DFT results

formula  space group  case  functional  remark  result
BaNi2P2  I4/mmm  at 1.5 GPa  AM05  -  density of states N(E) averaged over approximately EF ± 0.2 eV 0.718 states/eV per atom
Nb₂S  P4/nmm  +1% uniaxial strain along [110]  r2SCAN+rVV10  -  density of states N(E) averaged over approximately EF ± 0.2 eV 0.622 states/eV per atom; strain energy per atom 1.429 meV/atom; axial stress under uniaxial loading (tensile positive) 2.680 GPa
C₃SiTiV  P3m1  +3.6% shear strain between [11-20] and [1-100]  WC  -  density of states N(E) averaged over approximately EF ± 0.2 eV 0.432 states/eV per atom; strain energy per atom 4.651 meV/atom; shear stress σs 3.598 GPa
Ca₂NiRh₃  R3̄m  +2% uniaxial strain along [1-100]  DFT (PBEsol)  -  density of states N(E) averaged over approximately EF ± 0.2 eV 0.902 states/eV per atom; strain energy per atom 3.001 meV/atom; axial stress under uniaxial loading (tensile positive) 2.934 GPa
Al₃V₂  P4/m  -  r2SCAN meta-GGA  -  density of states N(E) averaged over approximately EF ± 0.2 eV 0.612 states/eV per atom
RhSi₂  Fm3̄m  -  OFR2  -  density of states N(E) averaged over approximately EF ± 0.2 eV 0.319 states/eV per atom; avg. Fermi velocity vF 8.627 10⁵ m/s
NbSi  Cmcm  -  r2SCAN+rVV10  -  density of states N(E) averaged over approximately EF ± 0.2 eV 0.507 states/eV per atom; avg. Fermi velocity vF 5.493 10⁵ m/s
Sr2CdSn3  Cm  -  vdW-DF-cx  -  density of states N(E) averaged over approximately EF ± 0.2 eV 0.400 states/eV per atom
Al₃CuIr₂Y₃  P6̄2m  -  r2SCAN meta-GGA  -  density of states N(E) averaged over approximately EF ± 0.2 eV 0.485 states/eV per atom
S₃Sn₂TaTe₃  P3m1  -  r2SCAN+rVV10  -  density of states N(E) averaged over approximately EF ± 0.2 eV 0.537 states/eV per atom
Ca₄LaMg  P4/mmm  -  GAM  doubtful  density of states N(E) averaged over approximately EF ± 0.2 eV 1.794 states/eV per atom
MoNi₂Zn  P4/mmm  -  rMS-RPBEl  -  density of states N(E) averaged over approximately EF ± 0.2 eV 0.729 states/eV per atom; avg. Fermi velocity vF 3.557 10⁵ m/s